Computed values

Within r²SCAN, rhombohedral perovskite potassium metaniobate (ε_biax = -4.5% in the (11-20) plane) is found to have an electron effective mass of 0.47 m_0. Pb₅HgS₆ (No. 12) ((001)-plane biaxial strain: +1.6%, cell clamped out of plane) was studied in r²SCAN, where its electron effective mass equals 0.23 m_0. SrNb₂O₆ (strontium metaniobate) (No. 162) (pressure: 7.5 GPa) was studied in GLLB-SC, where its electron effective mass equals 1.87 m_0. Cd₂La₃YO₈ (No. 38) was studied in PBEsol, where its electron effective mass equals 0.63 m_0. CrGaB₂O₆ (No. 148) (+1.5% [0001] uniaxial strain) was studied in PBEsol (remark: doubtful), where its electron effective mass equals 2.60 m_0. MgScAlHfO₆ (No. 146) was studied in BLYP, where its electron effective mass equals 1.98 m_0. Within r²SCAN, CsK₂AsO₄ (No. 121) (+1% [110] uniaxial strain) is found to have an electron effective mass of 0.44 m_0. Within PBEsol+D3(BJ), Ca₄SbBr₅ (No. 12) (uniaxial [010] strain of +3%, laterally clamped) is found to have an electron effective mass of 0.53 m_0. YAuOSe (No. 67) was studied in PBEsol, where its electron effective mass equals 0.91 m_0. C₂₀H₁₄N₂ (No. 2) (pressure: 1 GPa) was studied in LDA, where its electron effective mass equals 2.98 m_0. Within r²SCAN, ordered Hg₀.₂Mg₀.₈S (No. 82) is found to have an electron effective mass of 0.32 m_0. C12H14Cl4N4O2Pt (P-1) (at 1.5 GPa) was studied in r2SCAN+D3(BJ) (remark: doubtful), where its electron effective mass equals 3.19 m_0.